m-HfO$_{2}$, Si$_{\mathrm{Hf}}$-Nb$_{\mathrm{Hf}}$ pair, -2 charge state, S = 1/2, symmetry close to C1
functional: HSE06
remark: may be spin-contaminated
spin population summed over all Hf atoms: 0.03 electrons
spin population summed over all Nb atoms: 1.51 electrons
spin population summed over all O atoms: 0.07 electrons
spin population summed over all Si atoms: -0.60 electrons